Simulation summary

optB88-vdW//rev-vdW-DF2 predicts that adsorbed HCN on CoAl(110) (mixed Al/Co termination, Al precoverage 14.3 nm⁻²) (0.91 nm² surface supercell) (remark: the same calculation in rev-vdW-DF2 missed its lab check on clean surfaces) has an adsorption energy, with more negative values meaning stronger binding of -1.79 eV and a change in adsorption energy relative to the clean surface (positive = weaker binding) of 0.38 eV.

r2SCAN+rVV10//rev-vdW-DF2 gives ScBr3 adsorbed on Al/Sc-terminated Al3Sc(111) precovered with 5.2 C2H5 per nm² (1.16 nm² cell) (remark: the same calculation in rev-vdW-DF2 missed its lab check on clean surfaces) an adsorption energy, with more negative values meaning stronger binding of -1.47 eV.

HSE06-D3//r2SCAN+rVV10 predicts that Ti(NMe2)4 adsorbed on Si0.5Ge0.5(100), with OH on each dimer's Si and H on its Ge, on alternate sides of the row (molecular adsorption, coverage 0.82 nm⁻²) (remark: not checked against measurements; one random arrangement of the alloy) has an E_ad (negative values indicate attraction to the surface) of -1.05 eV.

optB88-vdW//rev-vdW-DF2 gives atomic Cl adsorbed on Si-terminated MnP-type RhSi(011) (axes b < a < c) precovered with 7.6 Cl per nm² (1.58 nm² surface supercell) (remark: the same calculation in rev-vdW-DF2 missed its lab check on clean surfaces) an adsorption energy, with more negative values meaning stronger binding of -2.54 eV and a change in adsorption energy relative to the clean surface (positive = weaker binding) of 1.10 eV.

rev-vdW-DF2//r2SCAN+rVV10 predicts that CO on F/H-terminated AlN(10-10) (one F atop every surface Al, one H atop every surface N) (molecular adsorption, coverage 1.08 nm⁻²) (remark: not checked against measurements) has an E_ad (negative values indicate attraction to the surface) of -0.24 eV.

optB88-vdW//rev-vdW-DF2 predicts that CF3CHO on Rh(100) (remark: the same calculation in rev-vdW-DF2 missed its lab check) has an adsorption energy, with more negative values meaning stronger binding of -1.51 eV and a formation energy (gas-phase reference states: H2O, CH4, HF, H2) of 3.16 eV.

rev-vdW-DF2 gives HCOOH adsorbed on Mo(110) precovered with 1.1 PhMe per nm² (1.75 nm² surface supercell) (remark: this method missed its lab check on clean surfaces) an adsorption energy, with more negative values meaning stronger binding of -1.69 eV.

RPBE//rev-vdW-DF2 predicts that Al(CH3CH(CH2)CH3)3 adsorbed on Al-terminated RuAl(100) precovered with 1.9 Me-amd per nm² (1.61 nm² cell, Me-amd: N,N'-dimethylacetamidinate) (remark: the same calculation in rev-vdW-DF2 missed its lab check on clean surfaces) has an adsorption energy, with more negative values meaning stronger binding of 2.10 eV and a change in adsorption energy relative to the clean surface (positive = weaker binding) of 1.89 eV.